Zr2TiGeO8 in I-4, (114) surface
functional: r²SCAN+rVV10
surface energy γ: 1.58 J m-2

tetragonal Zn$_2$CsAs$_2$ in I4/mmm, no. 139, (211) slab
functional: r2SCAN
surface energy γ: 0.40 J m-2

cubic AgPd$_3$Ca$_4$ in Im$\bar{3}$m, no. 229, (110) slab
functional: r2SCAN
surface energy γ: 0.73 J m-2

monoclinic Ta$_4$CN in C2/m, no. 12, (40$\bar{1}$) slab
functional: r2SCAN
surface energy γ: 2.96 J m-2

orthorhombic CuBaKO$_3$ in Pbca, no. 61, (111) slab
functional: r²SCAN+U
surface energy γ: 0.42 J m-2

rhombohedral tin(II) oxide in R$\bar{3}$, no. 148, (02$\bar{2}$1) slab
functional: r2SCAN
surface energy γ: 0.29 J m-2

orthorhombic NiK$_2$O$_3$ in Cmcm, no. 63, (112) slab, treated as non-magnetic
functional: r²SCAN+U
surface energy γ: 1.20 J m-2

trigonal Nb$_5$Zr in P$\bar{3}$m1, no. 164, (10$\bar{1}$2) slab
functional: r²SCAN+rVV10
surface energy γ: 2.28 J m-2

trigonal SnTi$_2$Al$_2$Si$_2$O$_{13}$ in P312, no. 149, (2$\bar{1}$$\bar{1}$2) slab
functional: r2SCAN
surface energy γ: 1.49 J m-2

hexagonal InPtSc in P$\bar{6}$2m, no. 189, (20$\bar{2}$1) slab
functional: r2SCAN
surface energy γ: 1.32 J m-2

monoclinic hafnium tungstate in P2, no. 3, (011) slab
functional: r2SCAN
remark: may be polar
surface energy γ: 1.05 J m-2

rhombohedral InScO$_3$ in R$\bar{3}$, no. 148, (10$\bar{1}$4) slab
functional: r2SCAN
surface energy γ: 1.48 J m-2

CsTlBa2V2O8 in P3, (2-1-11) surface
functional: r2SCAN
surface energy γ: 0.48 J m-2

AgAlSeS in Cc, (20-1) surface
functional: r2SCAN
surface energy γ: 0.49 J m-2

TaZn2 in Fd-3m, (210) surface
functional: r²SCAN+rVV10
surface energy γ: 2.59 J m-2

cubic Tm$_8$SiP$_6$ in Fm$\bar{3}$m, no. 225, (100) slab
functional: r2SCAN
surface energy γ: 0.86 J m-2

orthorhombic Al$_9$Sb$_5$Te$_6$ in Pmm2, no. 25, (100) slab
functional: r²SCAN+rVV10
surface energy γ: 0.53 J m-2

monoclinic HgAg$_2$SiTe$_2$Se$_2$ in C2, no. 5, (100) slab
functional: r²SCAN+rVV10
surface energy γ: 0.33 J m-2

orthorhombic AlIrTa in Cmcm, no. 63, (131) slab
functional: r2SCAN
surface energy γ: 2.38 J m-2

rhombohedral AgSb$_3$ in R$\bar{3}$m, no. 166, (10$\bar{1}$1) slab
functional: r²SCAN+rVV10
remark: perhaps lowered by a distortion
surface energy γ: 0.59 J m-2

monoclinic Sc$_4$SbSeBr$_4$ in P2/c, no. 13, (100) slab
functional: r2SCAN
surface energy γ: 0.02 J m-2

InAl$_{2}$BiSb$_{2}$ (116) in P-4m2
functional: r²SCAN+rVV10
surface energy γ: 0.62 J m-2

rhombohedral ScTlSe$_2$ in R$\bar{3}$m, no. 166, (0001) slab
functional: r²SCAN+rVV10
surface energy γ: 0.34 J m-2

Ba2Re2O9 in P4/nmm, (201) surface
functional: PBEsol
surface energy γ: 0.33 J m-2

zinc-blende magnesium telluride, (110) slab
functional: r2SCAN
surface energy γ: 0.38 J m-2

NaAl4W3Re4O27 in Pmc21, (100) surface
functional: r2SCAN
surface energy γ: 1.08 J m-2

orthorhombic IrOsRe$_8$ in Amm2, no. 38, (011) slab
functional: r2SCAN
surface energy γ: 3.44 J m-2

monoclinic HgCs$_2$SiTe$_4$ in C2/c, no. 15, (100) slab
functional: r²SCAN+rVV10
surface energy γ: 0.23 J m-2

dzharkenite (iron diselenide), (100) slab, treated as non-magnetic
functional: r2SCAN
surface energy γ: 0.93 J m-2

(SF3)(BF4) in Pnma, (110) surface
functional: r²SCAN+rVV10
remark: perhaps lowered by a distortion
surface energy γ: 0.06 J m-2

monoclinic Be$_4$Zn$_5$MgS$_{10}$ in Cm, no. 8, (10$\bar{2}$) slab
functional: r2SCAN
surface energy γ: 0.62 J m-2

Po5Te4I in C2/m, (20-3) surface
functional: r²SCAN+rVV10
surface energy γ: 0.28 J m-2